DFT results

## Na4FeO2F3 in #11
r2SCAN+U results
theoretical density: 3.44 g cm⁻³
energy relative to the most stable decomposition products: 43 meV per atom

## Mg2SiS4 in I-42m
r2SCAN results
calculated bandgap: 4.1 eV

## K4(SO4)Te in #160
r2SCAN+rVV10 results
magnetic moment per atom: 0.0 Bohr magnetons per atom

## CsYZnF6 in #74
r2SCAN results
theoretical density: 3.98 g cm⁻³
energy relative to the most stable decomposition products: 53 meV per atom
energy of cohesion: 4.77 eV per atom